Calculated properties

| Compound | System | Method | Remark | Result |
|---|---|---|---|---|
| extra La atom in organosilicate glass (SiCOH) with CH₂ as a quarter of its bridges | q = 0, ensemble mean over amorphous models, lowest-energy site in each | PBEsol on r2SCAN geometries | not checked against measurements; the glass is a bond-switching model | insertion energy relative to bulk La 1.51 eV; formation energy with μ_La set to the energy of an isolated La atom -3.24 eV |
| gas-phase ion-pair dissociation e⁻ + RuO₂Br → RuOBr⁺ + O⁻ + e⁻ | - | B2GP-PLYP-D3(BJ)//ωB97X-D3(BJ) | not checked against measurements; a ground state's spin is unsure | thermodynamic energy threshold E_thr at 0 K 12.78 eV |